Relaxed structures from a DFT study of Al(CH3)3 adsorbed on Al/Sc-terminated Al3Sc(111) precovered with 2.5 Me-amd per nm²

They can include metastable forms and reference structures, such as a clean host or a free molecule. Learned potentials proposed many of the starting structures, and made any amorphous part.

A slab (Al85C23H54N10Sc28), relaxed in rev-vdW-DF2 with the first 56 atoms held:
200
Lattice="15.3199 0 0 -7.66 13.2674 0 0 0 27.5" pbc="T T F"
Sc 0 0 6
Al 7.66 0 6
Al 2.736 0.948 6
Al 10.396 0.948 6
Sc 5.471 1.895 6
Al 13.131 1.895 6
Al 0.547 2.843 6
Al 8.207 2.843 6
Al 3.283 3.791 6
Sc 10.943 3.791 6
Al -1.641 4.738 6
Al 6.019 4.738 6
Sc 1.094 5.686 6
Al 8.754 5.686 6
Al -3.83 6.634 6
Al 3.83 6.634 6
Al -1.094 7.581 6
Sc 6.566 7.581 6
Al 1.641 8.529 6
Al 9.301 8.529 6
Sc -3.283 9.477 6
Al 4.377 9.477 6
Al -0.547 10.424 6
Al 7.113 10.424 6
Al -5.471 11.372 6
Sc 2.189 11.372 6
Al -2.736 12.32 6
Al 4.924 12.32 6
Al 6.019 0.316 8.364
Al 13.678 0.316 8.364
Al 1.094 1.264 8.364
Sc 8.754 1.264 8.364
Al 3.83 2.211 8.364
Al 11.49 2.211 8.364
Sc -1.094 3.159 8.364
Al 6.566 3.159 8.364
Al 1.641 4.107 8.364
Al 9.301 4.107 8.364
Sc 4.377 5.054 8.364
Al 12.037 5.054 8.364
Al -0.547 6.002 8.364
Al 7.113 6.002 8.364
Al 2.189 6.95 8.364
Sc 9.848 6.95 8.364
Al -2.736 7.897 8.364
Al 4.924 7.897 8.364
Sc 0 8.845 8.364
Al 7.66 8.845 8.364
Al -4.924 9.793 8.364
Al 2.736 9.793 8.364
Al -2.189 10.74 8.364
Sc 5.471 10.74 8.364
Al 0.547 11.688 8.364
Al 8.207 11.688 8.364
Sc -4.377 12.636 8.364
Al 3.283 12.636 8.364
Al 4.323 0.621 10.712
Al -0.566 1.584 10.695
Al 7.095 1.567 10.692
Al 4.925 3.538 10.71
Al 12.539 3.462 10.717
Al 2.746 5.382 10.718
Sc -2.133 6.322 10.713
Al 8.177 7.27 10.745
Al -4.333 8.201 10.738
Sc 3.326 8.23 10.724
Al -1.641 9.172 10.738
Al 1.089 10.114 10.734
Al 3.798 11.09 10.748
Al 6.556 12.018 10.708
Al 1.59 12.945 10.747
Al -5.989 12.955 10.732
Sc 2.181 2.537 10.753
Al 9.799 2.476 10.826
Al -0.03 4.36 10.83
Sc 7.685 4.435 10.751
Al 10.386 5.427 10.8
Al 5.501 6.312 10.789
Al 0.55 7.319 10.795
Sc 8.749 10.095 10.799
Al -3.858 11.057 10.766
Sc -1.151 12.001 10.84
Sc 12.008 0.611 10.878
Al 6.012 9.226 10.88
Sc 5.425 1.906 12.938
Sc 0.036 0.039 12.975
Al 3.844 6.52 13.034
Al -3.749 6.653 13.043
Al 9.407 8.315 13.021
Al 1.697 8.62 13.012
Al 7.632 0.103 13.124
Al 13.287 1.968 13.058
Al 8.029 2.812 13.098
Al 3.433 3.827 13.057
Al -1.761 4.684 13.093
Sc 1.109 5.689 13.126
Al -0.523 10.268 13.091
Al -5.455 11.482 13.114
Sc 10.846 3.804 13.163
Sc 6.545 7.672 13.248
Sc -3.28 9.506 13.246
Al 4.371 9.611 13.19
Sc 2.156 11.428 13.237
Al 2.745 0.976 13.256
Al 10.292 0.965 13.29
Al 0.558 2.792 13.329
Al 6.001 4.768 13.265
Al -1.077 7.587 13.294
Al 7.108 10.567 13.253
Al 8.651 5.706 13.383
Al 4.957 12.324 13.475
Al -2.763 12.395 13.52
N 10.374 2.301 14.717
N 0.616 4.203 14.694
N -0.243 6.518 14.711
C 9.15 3.167 14.818
N 9.52 4.617 14.764
C -0.61 5.07 14.795
N 4.954 8.733 14.96
N 7.185 9.413 14.958
H 2.901 8.406 15.24
H 9.133 10.176 15.206
N -3.123 9.934 15.436
N 2.593 11.655 15.42
N 4.821 12.278 15.438
H 5.369 0.99 15.536
H -3.642 7.909 15.547
H 0.571 11.097 15.467
N -2.571 12.185 15.456
H 6.892 12.551 15.527
C 6.142 8.832 15.596
H 12.06 1.524 15.698
H 2.306 3.404 15.656
H 0.349 8.262 15.725
H 10.111 6.346 15.792
C 3.838 8.252 15.793
C 8.397 9.593 15.776
C 1.353 3.897 15.915
C 0.23 7.185 15.932
H 7.994 1.737 15.954
C 11.12 2.039 15.952
C 8.271 2.802 16.009
H 7.344 3.398 16.007
H -1.758 3.664 15.972
C -1.467 4.725 16.009
H -2.382 5.338 16.017
C 9.838 5.304 16.022
H 3.917 7.177 16.029
H 8.87 8.631 16.036
C -2.772 11.031 16.109
C 3.694 11.966 16.102
C 5.387 0.127 16.222
C -3.34 8.722 16.225
C 1.38 11.344 16.176
C 6.023 12.563 16.208
H 1.209 6.809 16.28
H -5.737 13.202 16.34
H 11.383 2.961 16.494
H 1.592 4.78 16.529
H 10.554 1.388 16.646
H 0.765 3.201 16.567
H 10.687 4.855 16.564
H 6.39 0.104 16.683
H 13.658 0.287 16.699
H 8.97 5.328 16.708
H -2.427 8.381 16.748
H 3.769 8.834 16.727
H 8.172 10.156 16.697
H -0.489 7.08 16.765
H 1.502 10.47 16.844
H 1.02 12.203 16.774
H 4.635 0.331 17.002
H 8.785 2.971 16.974
H -0.935 4.892 16.965
C 6.305 8.292 16.996
H -4.142 8.843 16.978
H 6.225 11.803 16.985
H 5.635 7.446 17.178
H 7.33 7.957 17.18
C -5.932 13.182 17.428
H 3.87 2.764 17.627
C -2.57 10.948 17.605
C 3.721 11.972 17.614
H -6.838 12.576 17.588
H 6.071 9.075 17.741
H -1.828 10.168 17.837
H -5.087 12.637 17.884
H 4.253 11.082 17.994
H -2.226 11.888 18.043
H 2.717 11.97 18.049
H 4.259 12.851 17.994
H -3.504 10.655 18.11
Al 1.568 1.718 18.208
H -1.005 2.046 18.344
C 3.208 2.77 18.509
H 3.006 3.821 18.768
C -0.152 2.258 19.011
H 3.793 2.34 19.341
H -0.196 3.326 19.275
H -0.334 1.687 19.939

A slab (Al85C23H54N10Sc28), relaxed in rev-vdW-DF2 with the first 56 atoms held:
200
Lattice="15.3199 0 0 -7.66 13.2674 0 0 0 30" pbc="T T F"
Sc 0 0 6
Al 7.66 0 6
Al 2.736 0.948 6
Al 10.396 0.948 6
Sc 5.471 1.895 6
Al 13.131 1.895 6
Al 0.547 2.843 6
Al 8.207 2.843 6
Al 3.283 3.791 6
Sc 10.943 3.791 6
Al -1.641 4.738 6
Al 6.019 4.738 6
Sc 1.094 5.686 6
Al 8.754 5.686 6
Al -3.83 6.634 6
Al 3.83 6.634 6
Al -1.094 7.581 6
Sc 6.566 7.581 6
Al 1.641 8.529 6
Al 9.301 8.529 6
Sc -3.283 9.477 6
Al 4.377 9.477 6
Al -0.547 10.424 6
Al 7.113 10.424 6
Al -5.471 11.372 6
Sc 2.189 11.372 6
Al -2.736 12.32 6
Al 4.924 12.32 6
Al 6.019 0.316 8.364
Al 13.678 0.316 8.364
Al 1.094 1.264 8.364
Sc 8.754 1.264 8.364
Al 3.83 2.211 8.364
Al 11.49 2.211 8.364
Sc -1.094 3.159 8.364
Al 6.566 3.159 8.364
Al 1.641 4.107 8.364
Al 9.301 4.107 8.364
Sc 4.377 5.054 8.364
Al 12.037 5.054 8.364
Al -0.547 6.002 8.364
Al 7.113 6.002 8.364
Al 2.189 6.95 8.364
Sc 9.848 6.95 8.364
Al -2.736 7.897 8.364
Al 4.924 7.897 8.364
Sc 0 8.845 8.364
Al 7.66 8.845 8.364
Al -4.924 9.793 8.364
Al 2.736 9.793 8.364
Al -2.189 10.74 8.364
Sc 5.471 10.74 8.364
Al 0.547 11.688 8.364
Al 8.207 11.688 8.364
Sc -4.377 12.636 8.364
Al 3.283 12.636 8.364
Al 4.324 0.621 10.712
Al -0.566 1.584 10.694
Al 7.096 1.568 10.693
Al 4.923 3.537 10.712
Al 12.538 3.463 10.715
Al 2.744 5.382 10.721
Sc -2.133 6.321 10.712
Al 8.176 7.27 10.745
Al -4.334 8.202 10.738
Sc 3.327 8.232 10.726
Al -1.639 9.172 10.738
Al 1.088 10.113 10.734
Al 3.798 11.092 10.746
Al 6.555 12.018 10.709
Al 1.593 12.945 10.747
Al -5.988 12.955 10.734
Sc 2.18 2.536 10.758
Al 9.799 2.475 10.829
Al -0.029 4.358 10.833
Sc 7.684 4.435 10.753
Al 10.385 5.426 10.799
Al 5.499 6.312 10.79
Al 0.551 7.318 10.796
Sc 8.748 10.096 10.8
Al -3.858 11.056 10.767
Sc -1.149 12 10.843
Sc 12.009 0.612 10.878
Al 6.012 9.228 10.879
Sc 5.424 1.904 12.938
Sc 0.037 0.039 12.973
Al 3.844 6.52 13.036
Al -3.751 6.652 13.037
Al 9.409 8.317 13.023
Al 1.698 8.621 13.012
Al 7.637 0.106 13.123
Al 13.29 1.97 13.054
Al 8.028 2.813 13.103
Al 3.431 3.826 13.063
Al -1.756 4.685 13.09
Sc 1.106 5.686 13.135
Al -0.521 10.266 13.098
Al -5.457 11.478 13.116
Sc 10.849 3.806 13.163
Sc 6.545 7.674 13.245
Sc -3.277 9.501 13.246
Al 4.376 9.618 13.189
Sc 2.16 11.428 13.236
Al 2.744 0.972 13.261
Al 10.295 0.966 13.295
Al 6 4.768 13.268
Al -1.075 7.588 13.283
Al 7.106 10.572 13.268
Al 0.559 2.792 13.365
Al 8.651 5.707 13.38
Al 4.959 12.337 13.488
Al -2.758 12.388 13.501
N 10.376 2.306 14.719
N 0.616 4.212 14.712
N -0.246 6.528 14.709
C 9.152 3.171 14.821
N 9.522 4.621 14.763
C -0.609 5.079 14.795
N 4.944 8.739 14.963
N 7.182 9.401 14.962
H 9.135 10.147 15.218
H 2.889 8.449 15.254
N -3.146 9.93 15.441
N 2.609 11.601 15.421
N -2.596 12.183 15.441
H 5.688 0.91 15.516
H -3.43 7.858 15.529
H 0.548 11.213 15.487
N 4.814 12.305 15.453
C 6.136 8.816 15.594
H 6.723 13.158 15.576
H 12.071 1.548 15.7
H 2.244 3.326 15.709
H 0.319 8.282 15.718
H 10.13 6.35 15.782
C 3.827 8.26 15.793
C 8.394 9.563 15.781
C 0.202 7.207 15.933
H 8.007 1.74 15.97
C 11.12 2.04 15.954
C 8.279 2.807 16.018
H 7.351 3.4 16.016
H -1.774 3.681 15.967
C 1.358 3.936 15.951
C -1.488 4.744 15.996
C 9.841 5.313 16.018
H -2.405 5.353 15.98
H 3.885 7.177 15.999
H 8.86 8.596 16.035
C -2.867 11.049 16.108
C 3.716 11.887 16.105
C 5.35 0.124 16.21
C -3.313 8.704 16.224
C 1.4 11.292 16.184
C 5.992 12.662 16.236
H 1.175 6.836 16.303
H 1.72 4.851 16.449
H 11.36 2.959 16.511
H 10.562 1.366 16.634
H 10.681 4.857 16.569
H 4.462 0.514 16.739
H 0.751 3.365 16.679
H 8.968 5.354 16.698
H 3.78 8.817 16.744
H 8.168 10.113 16.712
H 1.462 10.325 16.721
H 6.499 11.784 16.679
H -0.532 7.108 16.753
H -2.434 8.481 16.855
H -4.211 8.723 16.869
H 1.145 12.086 16.91
H -1.495 13.244 16.94
H 13.421 0.107 17.048
H 8.797 2.983 16.98
H -0.974 4.927 16.959
C 6.303 8.246 16.982
H 7.324 7.888 17.145
H 5.62 7.408 17.152
C -2.816 11.072 17.62
C 3.768 11.758 17.611
H 6.093 9.015 17.748
H 4.729 11.336 17.936
H -1.769 11.059 17.967
H 2.966 11.123 18.001
H -3.275 11.988 18.015
H -3.326 10.213 18.064
H 3.676 12.748 18.092
H 9.439 9.907 18.939
H 9.007 8.219 19.203
C 9.401 9.117 19.709
H -4.882 8.898 20.008
H 6.246 10.74 19.981
H 5.845 9.091 20.463
C 6.349 10.012 20.805
Al 8.244 9.665 21.204
H 5.777 10.398 21.661
C 8.986 9.904 23.004
H -5.794 10.866 23.059
H 9.726 9.127 23.255
H 8.224 9.92 23.796

A slab (Al85C23H54N10Sc28), relaxed in rev-vdW-DF2 with the first 56 atoms held:
200
Lattice="15.3199 0 0 -7.66 13.2674 0 0 0 30" pbc="T T F"
Sc 0 0 6
Al 7.66 0 6
Al 2.736 0.948 6
Al 10.396 0.948 6
Sc 5.471 1.895 6
Al 13.131 1.895 6
Al 0.547 2.843 6
Al 8.207 2.843 6
Al 3.283 3.791 6
Sc 10.943 3.791 6
Al -1.641 4.738 6
Al 6.019 4.738 6
Sc 1.094 5.686 6
Al 8.754 5.686 6
Al -3.83 6.634 6
Al 3.83 6.634 6
Al -1.094 7.581 6
Sc 6.566 7.581 6
Al 1.641 8.529 6
Al 9.301 8.529 6
Sc -3.283 9.477 6
Al 4.377 9.477 6
Al -0.547 10.424 6
Al 7.113 10.424 6
Al -5.471 11.372 6
Sc 2.189 11.372 6
Al -2.736 12.32 6
Al 4.924 12.32 6
Al 6.019 0.316 8.364
Al 13.678 0.316 8.364
Al 1.094 1.264 8.364
Sc 8.754 1.264 8.364
Al 3.83 2.211 8.364
Al 11.49 2.211 8.364
Sc -1.094 3.159 8.364
Al 6.566 3.159 8.364
Al 1.641 4.107 8.364
Al 9.301 4.107 8.364
Sc 4.377 5.054 8.364
Al 12.037 5.054 8.364
Al -0.547 6.002 8.364
Al 7.113 6.002 8.364
Al 2.189 6.95 8.364
Sc 9.848 6.95 8.364
Al -2.736 7.897 8.364
Al 4.924 7.897 8.364
Sc 0 8.845 8.364
Al 7.66 8.845 8.364
Al -4.924 9.793 8.364
Al 2.736 9.793 8.364
Al -2.189 10.74 8.364
Sc 5.471 10.74 8.364
Al 0.547 11.688 8.364
Al 8.207 11.688 8.364
Sc -4.377 12.636 8.364
Al 3.283 12.636 8.364
Al 4.325 0.622 10.712
Al -0.564 1.583 10.693
Al 7.096 1.568 10.694
Al 4.923 3.537 10.713
Al 12.539 3.463 10.715
Al 2.745 5.382 10.721
Sc -2.133 6.321 10.714
Al 8.177 7.271 10.745
Al -4.334 8.202 10.737
Sc 3.326 8.232 10.724
Al -1.638 9.172 10.739
Al 1.088 10.114 10.735
Al 3.798 11.092 10.746
Al 6.555 12.017 10.709
Al 1.592 12.945 10.748
Al -5.987 12.956 10.733
Sc 2.181 2.537 10.759
Al 9.799 2.476 10.827
Al -0.029 4.358 10.834
Sc 7.684 4.435 10.752
Al 10.385 5.428 10.798
Al 5.5 6.313 10.79
Al 0.551 7.317 10.797
Sc 8.749 10.096 10.799
Al -3.857 11.056 10.767
Sc -1.148 12 10.841
Sc 12.009 0.613 10.877
Al 6.012 9.228 10.88
Sc 5.425 1.905 12.94
Sc 0.039 0.038 12.973
Al 3.844 6.522 13.032
Al -3.751 6.653 13.039
Al 9.41 8.317 13.023
Al 1.699 8.621 13.013
Al 7.637 0.105 13.127
Al 13.292 1.97 13.051
Al 8.029 2.812 13.101
Al 3.432 3.828 13.066
Al -1.755 4.682 13.095
Sc 1.107 5.685 13.137
Al -0.519 10.268 13.102
Al -5.454 11.478 13.113
Sc 10.848 3.807 13.159
Sc 6.546 7.674 13.246
Sc -3.274 9.501 13.246
Al 4.377 9.614 13.185
Sc 2.163 11.428 13.237
Al 2.745 0.973 13.261
Al 10.295 0.966 13.294
Al 6 4.77 13.265
Al -1.07 7.588 13.282
Al 7.108 10.571 13.267
Al 0.559 2.791 13.368
Al 8.65 5.707 13.379
Al 4.961 12.336 13.481
Al -2.756 12.39 13.504
N 10.379 2.309 14.716
N 0.616 4.21 14.716
N -0.245 6.527 14.711
C 9.154 3.172 14.82
N 9.522 4.622 14.761
C -0.608 5.078 14.8
N 4.952 8.733 14.962
N 7.186 9.406 14.965
H 2.899 8.422 15.248
H 9.137 10.155 15.213
N -3.153 9.93 15.443
N 2.616 11.605 15.422
N -2.627 12.188 15.448
N 4.819 12.317 15.445
H 5.654 0.916 15.536
H -3.352 7.848 15.539
H 0.555 11.217 15.499
C 6.142 8.818 15.596
H 6.713 13.203 15.56
H 12.088 1.573 15.687
H 2.242 3.317 15.711
H 0.325 8.282 15.717
H 10.134 6.352 15.776
C 3.837 8.248 15.791
C 8.401 9.568 15.779
C 11.131 2.05 15.948
C 0.201 7.208 15.935
H 8.008 1.742 15.972
C 8.281 2.809 16.018
H 7.354 3.403 16.016
H -1.768 3.683 15.978
C 1.359 3.932 15.955
C -1.482 4.745 16.005
C 9.846 5.315 16.014
H -2.399 5.354 15.991
H 3.906 7.167 16.006
H 8.869 8.599 16.023
C -2.913 11.057 16.113
C 3.725 11.895 16.101
C 5.284 0.135 16.22
C -3.306 8.705 16.229
C 1.41 11.297 16.191
C 5.997 12.687 16.222
H 1.169 6.832 16.311
H 11.362 2.971 16.505
H 1.727 4.847 16.45
H 10.586 1.368 16.629
H 10.689 4.861 16.561
H 4.371 0.529 16.705
H 0.752 3.364 16.684
H 8.976 5.356 16.698
H 3.781 8.811 16.738
H 8.182 10.116 16.712
H 1.476 10.331 16.73
H 6.523 11.814 16.653
H -0.538 7.116 16.752
H -4.238 8.689 16.826
H -2.454 8.528 16.908
H 1.159 12.093 16.918
H 13.423 0.122 17.042
H 8.8 2.986 16.98
H -0.964 4.928 16.966
C 6.302 8.252 16.987
H -1.598 13.261 16.991
H 5.657 7.38 17.134
H 7.333 7.944 17.18
C -2.939 11.1 17.624
C 3.78 11.767 17.607
H 6.027 9.005 17.748
H 4.757 11.386 17.933
H -1.913 11.135 18.029
H 3.002 11.099 17.991
H -3.451 12.006 17.976
H -3.44 10.229 18.058
H 3.643 12.75 18.089
H 1.623 0.846 19.305
H 4.975 0.981 19.749
H 1.606 2.516 19.864
C 1.561 1.468 20.212
H -2.852 12.731 20.637
C 4.778 0.562 20.749
H 0.564 1.328 20.657
H 5.623 0.831 21.402
Al 3.034 1.119 21.466
C 2.8 1.328 23.406
H 1.748 1.409 23.716
H 3.313 2.239 23.759
H 3.254 0.491 23.961

A slab (Al84C20H45N10Sc28), relaxed in rev-vdW-DF2 with the first 56 atoms held:
187
Lattice="15.3199 0 0 -7.66 13.2674 0 0 0 27.5" pbc="T T F"
Sc 0 0 6
Al 7.66 0 6
Al 2.736 0.948 6
Al 10.396 0.948 6
Sc 5.471 1.895 6
Al 13.131 1.895 6
Al 0.547 2.843 6
Al 8.207 2.843 6
Al 3.283 3.791 6
Sc 10.943 3.791 6
Al -1.641 4.738 6
Al 6.019 4.738 6
Sc 1.094 5.686 6
Al 8.754 5.686 6
Al -3.83 6.634 6
Al 3.83 6.634 6
Al -1.094 7.581 6
Sc 6.566 7.581 6
Al 1.641 8.529 6
Al 9.301 8.529 6
Sc -3.283 9.477 6
Al 4.377 9.477 6
Al -0.547 10.424 6
Al 7.113 10.424 6
Al -5.471 11.372 6
Sc 2.189 11.372 6
Al -2.736 12.32 6
Al 4.924 12.32 6
Al 6.019 0.316 8.364
Al 13.678 0.316 8.364
Al 1.094 1.264 8.364
Sc 8.754 1.264 8.364
Al 3.83 2.211 8.364
Al 11.49 2.211 8.364
Sc -1.094 3.159 8.364
Al 6.566 3.159 8.364
Al 1.641 4.107 8.364
Al 9.301 4.107 8.364
Sc 4.377 5.054 8.364
Al 12.037 5.054 8.364
Al -0.547 6.002 8.364
Al 7.113 6.002 8.364
Al 2.189 6.95 8.364
Sc 9.848 6.95 8.364
Al -2.736 7.897 8.364
Al 4.924 7.897 8.364
Sc 0 8.845 8.364
Al 7.66 8.845 8.364
Al -4.924 9.793 8.364
Al 2.736 9.793 8.364
Al -2.189 10.74 8.364
Sc 5.471 10.74 8.364
Al 0.547 11.688 8.364
Al 8.207 11.688 8.364
Sc -4.377 12.636 8.364
Al 3.283 12.636 8.364
Sc 12.038 0.625 10.73
Al 4.895 3.458 10.736
Al -0.05 4.39 10.693
Sc 7.639 4.443 10.738
Al 2.728 5.367 10.684
Al 10.4 5.353 10.699
Sc -2.19 6.314 10.742
Al 0.538 7.297 10.677
Al 8.167 7.261 10.693
Al -1.643 9.183 10.733
Sc 8.805 10.109 10.705
Al -6.026 12.951 10.746
Al 4.38 0.639 10.761
Al -0.572 1.576 10.797
Al 7.119 1.613 10.79
Al 9.806 2.499 10.765
Al 12.61 3.467 10.768
Al 5.402 6.271 10.827
Al -4.392 8.145 10.81
Al 6.002 9.201 10.798
Al 1.086 10.122 10.786
Al -3.84 11.101 10.815
Al 3.827 11.075 10.774
Sc -1.102 12.036 10.784
Al 6.587 11.993 10.772
Al 1.635 12.983 10.768
Sc 2.152 2.498 10.87
Sc 3.267 8.249 10.855
Sc 1.051 5.657 12.898
Sc 10.96 3.784 13.035
Al 8.905 5.716 13.004
Al -0.947 7.587 12.995
Al 9.2 8.447 13.016
Al -0.503 10.326 13.044
Al 7.174 10.449 13.031
Al 7.787 0.122 13.118
Al 2.835 0.707 13.112
Al 3.298 3.895 13.058
Sc 6.518 7.556 13.14
Sc -3.274 9.456 13.146
Al 4.99 12.239 13.139
Al 10.391 1.03 13.194
Al 13.123 1.911 13.209
Al -1.634 4.716 13.249
Al 3.657 6.562 13.164
Sc 0.029 0.014 13.268
Sc 5.465 1.902 13.252
Al 8.208 2.889 13.252
Al 6.005 4.706 13.268
Al 11.52 6.543 13.329
Al 4.438 9.504 13.315
Al -5.479 11.329 13.277
Sc 2.231 11.382 13.284
Al 0.552 2.882 13.472
Al -2.443 12.296 13.513
Al 1.555 8.477 13.557
N 6.085 6.059 14.693
N -3.776 7.96 14.678
C -5.018 8.793 14.745
N -4.687 10.259 14.73
C 4.854 6.921 14.825
N 5.199 8.379 14.754
N 0.109 0.499 15.441
N 5.192 1.462 15.426
N 0.727 2.725 15.415
H 1.505 4.663 15.444
N -1.935 12.479 15.422
H 4.429 3.408 15.507
N 1.428 8.747 15.512
H -1.373 10.464 15.538
N 2.297 10.894 15.46
H 3.142 12.814 15.488
H 0.321 6.979 15.612
H 7.349 11.723 15.578
H 7.747 5.19 15.652
H -2.154 7.111 15.706
H 9.179 7.306 15.821
H 5.816 10.104 15.78
C 6.839 5.758 15.917
C -3.042 7.724 15.927
C 9.396 8.38 15.899
H 8.445 8.934 15.863
H -4.418 11.998 15.888
H 3.723 5.507 16.02
C 5.529 9.065 16.009
C -4.633 10.93 16.037
C 5.524 0.36 16.094
C 0.363 1.628 16.098
C 1.035 3.951 16.145
C 4.04 6.56 16.06
H 3.148 7.193 16.105
C 4.743 2.617 16.204
C 1.871 9.842 16.155
C -1.327 11.373 16.158
C 2.84 12.032 16.203
C 7.357 12.61 16.231
C 0.71 7.746 16.299
H -2.691 8.66 16.396
H -0.26 11.568 16.366
H 7.16 6.665 16.453
H 0.135 4.439 16.564
H 6.257 5.138 16.623
H 6.369 8.6 16.553
H -5.599 10.857 16.566
H 6.333 12.722 16.638
H -3.649 7.171 16.668
H 4.663 9.104 16.696
H -3.858 10.511 16.701
H 3.872 2.379 16.843
H 5.544 3.043 16.834
H -0.156 8.181 16.828
H 3.743 11.769 16.785
H 9.858 8.562 16.887
H 2.096 12.492 16.88
H 1.767 3.792 16.956
H 4.612 6.707 16.996
H 1.344 7.237 17.048
H -1.838 11.158 17.112
H 8.046 12.393 17.066
C 5.696 0.358 17.595
C 0.226 1.669 17.602
C 1.851 9.838 17.667
H 6.715 0.03 17.857
H 14.616 1.174 17.914
H 5.536 1.344 18.037
H 0.216 2.689 17.996
H 0.815 9.923 18.037
H 1.056 1.124 18.082
H 2.25 8.892 18.059
H 2.43 10.66 18.096
H -2.66 12.916 18.07
